Calculated properties

Task: estimate the r²SCAN+rVV10 result for CuC3NH4I (P-1).
Answer: nearest-neighbour H–C distance 1.08 Å, nearest-neighbour N–C distance 1.34 Å, nearest-neighbour N–Cu distance 1.99 Å and nearest-neighbour Cu–I distance 2.60 Å

Q: What does r²SCAN+U shifted to the HSE06 gap give for BaV₁₀O₁₇ (#15)?
A: The long-wavelength refractive index is 2.56, the electronic contribution to the dielectric constant is 6.55, the real part of the complex refractive index at 589 nm is 3.42, the zero-frequency electronic birefringence Δn(0) is 0.523, the birefringence at 589 nm is 1.429 and the optical absorption edge at 1 μm⁻¹ (direct transitions only) is 2.05 eV.

Task: estimate the DFT-r2SCAN result for YCuSi2 (Cmcm).
Answer: minimum Si–Si interatomic distance 2.32 Å, nearest-neighbour Cu–Si distance 2.36 Å and nearest-neighbour Y–Si distance 3.04 Å

Task: estimate the DFT-r2SCAN result for BaSr₃Np₂N₆ (#12).
Answer: absolute value of the spin moment μS at the Np site (SOC included) 1.58 μ_B

Q: What does DFT-HSE06 give for LiCdSI (#160)?
A: The calculated band gap is 2.77 eV.

Q: What does DFT-HSE06 give for Sr2InReN4 (P-1)?
A: The calculated band gap is 2.10 eV.

Task: estimate the DFT-HSE06 result for Sr₂RhRuO₈ (#1).
Answer: calculated minimum direct band gap 1.49 eV

Task: estimate the DFT-r2SCAN result for V₆CrSi (#38).
Answer: electric field gradient Vzz at Cr -2.82 ×10²¹ V/m², asymmetry parameter of the electric field gradient at Cr 0.13, magnitude of CQ(Cr) 10.2 MHz, highest nuclear quadrupole resonance frequency of chromium 5.13 MHz, electric field gradient Vzz at Si -0.71 ×10²¹ V/m² and asymmetry parameter of the electric field gradient at Si 0.48

Task: estimate the DFT-r2SCAN result for Sr₃Cu₉Ga₂ (#71).
Answer: interband imaginary permittivity ε″ at 0.5 eV 82, interband imaginary permittivity ε″ at 0.75 eV 46, interband imaginary permittivity ε″ at 1 eV 29, interband imaginary permittivity ε″ at 1.25 eV 21, interband imaginary permittivity ε″ at 1.5 eV 15 and interband imaginary permittivity ε″ at 2 eV 9.7

Q: What does DFT-HSE06 give for SrGaNpO₆ (#163)?
A: The calculated minimum direct band gap is 2.97 eV, the calculated band gap with SOC is 2.68 eV and the calculated smallest direct gap including spin–orbit coupling (SOC) is 2.68 eV.

Task: estimate the r²SCAN+rVV10 shifted to the HSE06 gap result for C7H5Br2NS (P21/c).
Answer: refractive index nb at 589 nm 1.81, refractive index at 20° from [001] at a wavelength of 589 nm 1.90 and n(589 nm) at 29° from the a axis 2.17

Q: What does DFT-r2SCAN give for K₃Dy₂ErO₆ (#12) (remark: 4f levels left out)?
A: The hull distance is 1 meV/atom and the D_calc is 6.16 g/cm3.

Q: What does DFT-r2SCAN give for Hf5Co4Rh (P4/mmm)?
A: The total magnetic moment per atom is 0.45 μ_B/atom.

Q: What does DFT-r2SCAN give for Pd₅Ga₂Sn (#140)?
A: The V/N is 15.6 Å3/atom.

Task: estimate the DFT-r2SCAN result for La3PdPt2In3 (P-62m).
Answer: magnitude of CQ(Pd) 55.8 MHz, highest nuclear quadrupole resonance frequency of palladium 16.7 MHz, electric field gradient Vzz at In 2.38 ×10²¹ V/m², asymmetry parameter of the electric field gradient at In 0.01, magnitude of CQ(In) 44.4 MHz and highest nuclear quadrupole resonance frequency of indium 7.39 MHz

Q: What does DFT-r2SCAN give for Pd3CuAu2 (Cmmm)?
A: The R at λ = 450 nm is 51 %, the R at λ = 550 nm is 59 %, the R at λ = 633 nm is 64 % and the R at λ = 650 nm is 64 %.